Simulation summary

V_Ga near the Al2O3/In0.5Ga0.5As(110) interface (5.0 Å into the In0.5Ga0.5As from interface 1, the upper (110) face of In0.5Ga0.5As against Al2O3, at a site bonded to 4 As) was studied in DFT (r2SCAN) (remark: one site in one model; one charge is only metastable; not converged with the cell's size; the same calculation in HSE06 missed its lab check), where its Fermi level position above the In0.5Ga0.5As VBM where the stable charge state changes between -1 and -2 equals -0.03 eV.